{"compound": "C6H9N3S2", "space_group": "P2_1", "system": "+2.4% biaxial strain in the (001) plane, other dimensions held", "method": "HSE06+D3(BJ)", "calculated smallest direct gap [eV]": 2.983, "hole mass (harmonic mean over directions) [m_e]": 3.705}
{"compound": "Ti3PO2", "space_group": "P-3m1", "method": "DFT (PBEsol)", "volume [Å³/atom]": 11.2}
{"compound": "Ca2OF2", "space_group": "P-3m1", "method": "r2SCAN meta-GGA", "bulk modulus [GPa]": 94}
{"compound": "InRh2Fe", "space_group": "P4/mmm", "system": "spins up-up-down", "method": "MS0", "calculated band gap [eV]": 0.00}
{"compound": "Sn7Pd3", "space_group": "Im-3m", "method": "r2SCAN meta-GGA", "density [g/cm³]": 8.414, "mean distance to the nearest neighbour [Å]": 2.828, "lattice constant a [Å]": 9.683, "mean distance from the Sn site to its first shell of neighbours [Å]": 2.949}
{"compound": "Ba3Mg6Pt3Ag2Au", "space_group": "Fmm2", "system": "-3% biaxial strain in the (010) plane", "method": "PET-OMAD-S (machine-learned potential)", "volume [Å³/atom]": 23.0}
{"compound": "TiSn2Se3Te3", "space_group": "Cm", "method": "PET-MAD-S 1.6 (machine-learned potential)", "remark": "doubtful: it includes the strain energy of another functional's geometry", "formation energy [eV/atom]": -0.49}
{"compound": "Ca2MgPt4Ge3", "space_group": "P-4m2", "system": "-2% biaxial strain in the (110) plane", "method": "TM", "density of states within about 0.2 eV of the Fermi level [states/eV per atom]": 0.500}